Simulation summary

Crystal	Space group	Theory	Result
triclinic Ca2MnO5H3	P-1	r2SCAN+U+rVV10	ferromagnetic stabilization energy relative to the lowest competing magnetic order -23 meV per magnetic atom
monoclinic ThAsO4Cl	C2/m	hybrid DFT (HSE06)	calculated VBM–CBM gap 5.7 eV